Q: What does DD-r2SCAN give for B on Hf's site in monoclinic HfO2 (P21/c) (in its lowest form at each charge) (remark: not checked against measurements)?
A: The lowest diagonal component of the elastic dipole tensor in its principal axes, for charge state -1 and a Fermi level at the valence band edge (positive if it swells the crystal) is -5.3 eV, the middle principal elastic dipole moment at charge -1, Fermi level at VBM (sign convention: positive expands the crystal) is 3.0 eV and the maximum eigenvalue of the elastic dipole tensor P_ij for q = -1 and E_F = E_VBM (positive = expansive) is 8.5 eV.

Task: estimate the r2SCAN+rVV10 result for a free-standing (001) film of 4 cation layers cut from polar orthorhombic (Pca21) ZrO2 (polar axis c, with 2 × (O replaced by 2 F) on each face per 27 Å² cell, faces named by its polarization as cut) (remark: not checked against measurements; the film left that phase as it relaxed, and what it became depends on the search; the k-mesh can miss a band edge).
Answer: IP of the P+ surface 7.93 eV, ionisation energy at the polarisation's negative face 7.93 eV, electron affinity of the positive polar surface 3.39 eV, depth of the conduction band minimum below the vacuum level of the negative polar face 3.38 eV and theoretical bandgap (counting any surface states) 4.5 eV